Simulation summary

amorphous InGaZnO4 bearing 6.9 OH groups per square nanometer, O atom (in CO2; bonded to C, and to 2 Zn of the surface) of reacted CO2 (turned into CHO3 (with OH from the slab, on In and Zn)), at a coverage of 0.86/nm² / r2SCAN ΔSCF on r2SCAN+rVV10 geometries (remark: not checked against measurements; one small patch, and a learned potential made the glass; the surface is metastable, as it has a lower form; other products may be lower) / O 1s binding energy shift relative to O bonded to C in gas-phase CO2: -4.36 eV / O 1s binding-energy shift excluding final-state relaxation, relative to O bound to C in gaseous CO2: -1.75 eV / O 1s core-level shift minus its initial-state part, relative to O bonded to C in gas-phase CO2: -2.61 eV
(-111) face of monoclinic-phase HfO2 hydroxylated to 2.3 terminal and 2.3 bridging OH nm⁻² with 2.3 coadsorbed H2O nm⁻², O atom (in C2H3O2; bonded to C; accepting 3 H bonds from O) of reacted acetic acid (split into C2H3O2 (on Hf) and H (on O)), at a coverage of 0.76/nm² / r2SCAN ΔSCF on r2SCAN+rVV10 geometries (remark: not checked against measurements; other products may be lower) / O 1s binding energy shift relative to O bonded to C in gas-phase AcOH: -1.51 eV / O 1s binding-energy shift excluding final-state relaxation, relative to O bound to C in gaseous AcOH: 0.23 eV / O 1s core-level shift minus its initial-state part, relative to O bonded to C in gas-phase AcOH: -1.74 eV
HfSiO4 on Si(001), O atom (bonded to 2 Si at 1.64 Å with an angle of 142°; 4.1 Å from the defect's centre; 0.1 Å into the Si from the interface) at a Si dangling bond (backed by three Si) (charge +1; 1.0 Å into the Si from the interface) in a stack / HSE06 ΔSCF (remark: atoms' shifts narrowly missed their lab check; one small model of the interface) / O 1s core-level shift relative to the same atom in the defect-free structure: 0.35 eV
m-HfO2(001) on a-SiO2, O atom (bonded to 2 Hf at 1.91 to 1.99 Å with an angle of 158°; 2.6 Å from the defect's centre; 0.6 Å into the monoclinic HfO2 from the interface) at an O vacancy with added 2 H (charge -2; 1.2 Å into the monoclinic HfO2 from the interface) in a stack / PBEsol ΔSCF on HSE06 geometries (remark: atoms' shifts narrowly missed their lab check; one small model of the interface) / O 1s binding energy shift with respect to the average peak position within the monoclinic HfO2 without the defect: -1.49 eV / initial-state binding-energy shift ΔE_init of O 1s w.r.t. the interior average of pristine monoclinic-phase HfO2: -1.37 eV / final-state contribution to the O 1s core-level shift relative to the average line inside defect-free monoclinic HfO2: -0.12 eV
bilayer of a-HfO2 on top of a-InGaZn4O7, O atom (bonded to 3 Hf at 2.05 to 2.43 Å; 4.3 Å into the amorphous HfO2 from the interface) in a stack / r2SCAN ΔSCF on HSE06 geometries (remark: atoms' shifts narrowly missed their lab check; one small model of the interface; includes this model's interface dipole) / O 1s core-electron binding energy shift (ΔCEBE), with the a-InGaZn4O7 interior average set to zero: -0.87 eV
SiO2 on (001)-oriented Si0.75Ge0.25 strained to match the silicon lattice, O atom (bonded to 2 Si at 1.61 Å with an angle of 157°; 3.5 Å from the defect's centre; 2.2 Å into the amorphous SiO2 from the interface) at a Si dangling bond (backed by three Si) with As in place of the Si (charge 0; 0.6 Å into the Si0.75Ge0.25 from the interface) in a stack / HSE06 ΔSCF (remark: atoms' shifts narrowly missed their lab check; one small model of the interface; the alloy is an ordered stand-in) / O 1s core-level shift relative to the same atom in the defect-free structure: -0.05 eV
zinc-blende GaAs, vacancy–O complex (V_Ga–O_As), charge -2, atom: O with 3 Ga at 2.00 Å, part of the defect / r2SCAN ΔSCF (remark: such values missed their lab check; one k-point can split like atoms by about 0.3 eV) / O 1s binding energy minus that of oxygen substituting for arsenic in charge state +1: -0.62 eV / O 1s BE shift due to initial-state effects, relative to the O-on-As defect at q = +1: -0.75 eV / final-state contribution to the O 1s core-level shift relative to O on the As site in charge state +1: 0.13 eV
bilayer of a-Al2O3 on top of a-InGaZnO4, O atom (bonded to 3 Al at 1.80 to 1.91 Å; 1.9 Å from the defect's centre; 5.2 Å into the amorphous Al2O3 from the interface) at an O vacancy with added 2 F (charge 0; 5.6 Å into the amorphous Al2O3 from the interface) in a stack / PBEsol ΔSCF on HSE06 geometries (remark: atoms' shifts narrowly missed their lab check; one small model of the interface) / O 1s core-level shift relative to the same atom in the defect-free structure: 0.53 eV / O 1s core-level shift in the initial-state approximation, with respect to the same atom in the absence of the defect: 0.60 eV / contribution of final-state screening to the oxygen 1s XPS shift compared with the same atom without the defect: -0.07 eV